Simulation summary

transition-state theory on r²SCAN+rVV10 with PBEsol's prefactor predicts that a single Ni adatom at an A step (with a square microfacet) of Pt(111) (remark: this method missed its lab check on barriers; the slab's magnetism may be an artefact) has a hop frequency per pathway on the terrace at 25 °C of 1.4e+08 s⁻¹, a hop frequency per pathway on the terrace at 100 °C of 1e+09 s⁻¹, a hop frequency per pathway on the terrace at 250 °C of 1e+10 s⁻¹ and a hop frequency per pathway on the terrace at 400 °C of 3.6e+10 s⁻¹.
transition-state theory on r²SCAN+rVV10 with PBEsol's prefactor gives a single Fe adatom at a densely packed step edge of V(110) (remark: this method missed its lab check on barriers; the adatom is metastable, as it's lower once it enters or rearranges the surface; functionals disagree on its spin; only a scale, as the barrier is under 3 kT) a hop frequency per pathway on the terrace at 250 °C of 2.2e+11 s⁻¹ and a hop frequency per pathway on the terrace at 400 °C of 4e+11 s⁻¹.
transition-state theory on PBEsol with r²SCAN+rVV10's prefactor predicts that a single Ir adatom at an A step (with a square microfacet) of Ag(111) (remark: the same calculation in r2SCAN+rVV10 missed its lab check on barriers; the adatom is metastable, as it's lower once it enters or rearranges the surface) has a hop frequency per pathway on the terrace at 25 °C of 6.1e+09 s⁻¹, a hop frequency per pathway on the terrace at 100 °C of 1.8e+10 s⁻¹ and a hop frequency per pathway on the terrace at 250 °C of 6.3e+10 s⁻¹.
transition-state theory on PBEsol predicts that a single Cu atom adsorbed at the B step edge (triangular microfacet) of Ti(0001) (remark: the same calculation in r2SCAN+rVV10 missed its lab check on barriers; only a scale, as the barrier is under 3 kT) has a hop frequency per pathway on the terrace at 25 °C of 1.2e+12 s⁻¹, a hop frequency per pathway on the terrace at 100 °C of 1.3e+12 s⁻¹, a hop frequency per pathway on the terrace at 250 °C of 1.4e+12 s⁻¹ and a hop frequency per pathway on the terrace at 400 °C of 1.5e+12 s⁻¹.
transition-state theory on r²SCAN+rVV10 with PBEsol's prefactor predicts that a single Fe adatom at a densely packed step edge of Nb(110) (remark: this method missed its lab check on barriers; the adatom is metastable, as it's lower once it enters or rearranges the surface; the slab's magnetism may be an artefact) has a hop frequency per pathway on the terrace at 25 °C of 4.6e+07 s⁻¹, a hop frequency per pathway on the terrace at 100 °C of 3.9e+08 s⁻¹, a hop frequency per pathway on the terrace at 250 °C of 4.5e+09 s⁻¹ and a hop frequency per pathway on the terrace at 400 °C of 1.7e+10 s⁻¹.
transition-state theory on RPBE with r²SCAN+rVV10's prefactor gives a single Bi atom adsorbed at the B step edge (triangular microfacet) of Au(111) (remark: the same calculation in r2SCAN+rVV10 missed its lab check on barriers) a hop frequency per pathway on the terrace at 25 °C of 6.1e+10 s⁻¹.
transition-state theory on PBEsol with r²SCAN+rVV10's prefactor predicts that a single Mn adatom at an A step (with a square microfacet) of Ir(111) (remark: the same calculation in r2SCAN+rVV10 missed its lab check on barriers) has a hop frequency per pathway on the terrace at 25 °C of 9.7e+08 s⁻¹, a hop frequency per pathway on the terrace at 100 °C of 4.7e+09 s⁻¹, a hop frequency per pathway on the terrace at 250 °C of 2.8e+10 s⁻¹ and a hop frequency per pathway on the terrace at 400 °C of 7.5e+10 s⁻¹.
transition-state theory on r²SCAN+rVV10 with PBEsol's prefactor gives a single In adatom at a close-packed step of Ta(110) (remark: this method missed its lab check on barriers; the program warned about an electronic state; the slab's magnetism may be an artefact; only a scale, as the barrier is under 3 kT) a hop frequency per pathway on the terrace at 250 °C of 7.5e+10 s⁻¹ and a hop frequency per pathway on the terrace at 400 °C of 1.4e+11 s⁻¹.